DFT results

GGA-PBEsol predicts that HfZrO [P3m1, no. 156] has a B_0 of 182 GPa. GGA-PBEsol gives Mg2SnTe3 [P-3m1, no. 164] a formation enthalpy of -0.6 eV/atom. MEAM (force field) predicts that NiCu2 [I4/mmm, no. 139] (-1.6% uniaxial strain along [110]) has an average volume per atom of 11 Å^3/atom. vdW-DF-C09 gives Zr2Ti2PbGa [I4mm, no. 107] a DOS within ~0.2 eV of E_F of 1.151 states/eV per atom, a degree of spin polarisation around E_F of -4.27 % and a highest spin magnetic moment among all atomic sites of 0.516 μ_B.